Simulation summary

Formula & Symmetry & System & Theory & Surface energy σ [J/m²] \\
\hline
Y7Ag3 & P63mc & (10-10) surface & r2SCAN meta-GGA & 1.04 \\